fluorinated monoclinic HfO2(-111) at a coverage of 18.3 F nm⁻², one impact of a neutral 50 eV Kr atom, 0° incidence (along the normal), aimed 0.1 Å from the top Hf atom, passing an F 1.8 Å above the top at 0.54 Å and an Hf at the top at 0.10 Å, slab temperature 0 K by RPBE on r2SCAN geometries (remark: not checked against measurements; one trajectory, not a mean) => net energy change of the relaxed slab plus any departed species at rest, relative to the pristine slab and the free projectile 7.36 eV
Si0.5Ge0.5(100)-(2×1), with one Cl on each dimer atom, one impact of a neutral 35 eV Ar atom, incident along the normal, aimed at a point 0.1 Å from the highest atom, which is Cl, on a line that passes 0.10 Å from Cl 2.0 Å above the top and 0.75 Å from Ge at the top, slab at 0 K by r2SCAN+rVV10 on r2SCAN geometries (remark: not checked against measurements; a longer run might end differently; one trajectory, not a mean) => net energy change of the relaxed slab plus any departed species at rest, relative to the pristine slab and the free projectile 5.18 eV
Si(100)-(2×1), with one Cl on each dimer atom, one impact of a neutral 50 eV Ar atom, incident at 55° from the normal, on a line that passes 0.91 Å from Cl 1.9 Å above the top and 1.65 Å from Si 1.2 Å below the top, slab at 0 K by DFT (r2SCAN) (remark: not checked against measurements; a longer run might end differently; one trajectory, not a mean) => net energy change of the relaxed slab plus any departed species at rest, relative to the pristine slab and the free projectile 4.10 eV